First-principles data

RPBE//r2SCAN+rVV10 run on hydroxylated (101) surface of α-cristobalite SiO2, 4.9 OH nm⁻², all single silanols, reaction O-Hf(C5H5)(NMe2)(OH)* + H2O → O-Hf(C5H5)(OH)2* + HNMe2 (co-reactant's ligand exchange; following O-H* + HfCp(NMe2)3 → O-Hf(C5H5)(NMe2)2* + HNMe2 and then O-Hf(C5H5)(NMe2)2* + H2O → O-Hf(C5H5)(NMe2)(OH)* + HNMe2; the grafted Hf is bonded to one O of the surface), cell cross-section 1.63 nm² parallel to the surface (remark: not checked against measurements) finished: binding energy before reaction (negative if bound) = -0.25 eV, energy of reaction between isolated reactants and isolated products = -0.94 eV, energy change from separated reactants to products still adsorbed on the surface = -0.72 eV, energy of desorption of the gaseous product = -0.22 eV